First-principles data

zinc selenide in P4/nmm, No. 129 by PBE+D3(BJ) -> energy relative to the zinc blende structure 166.8 meV/atom
aluminum nitride in P63/mmc, No. 194, started as NiAs type by LDA (VWN) (remark: doubtful: it includes the strain energy of another functional's geometry) -> energy relative to the zinc blende structure 242.6 meV/atom
AlSb in Cmcm by DFT (LDA) (remark: doubtful: it includes the strain energy of another functional's geometry) -> energy relative to the zinc blende structure 156.7 meV/atom
boron phosphide in P63/mmc, No. 194 by DFT-PBE (remark: doubtful: it includes the strain energy of another functional's geometry) -> energy relative to the zinc blende structure 1194 meV/atom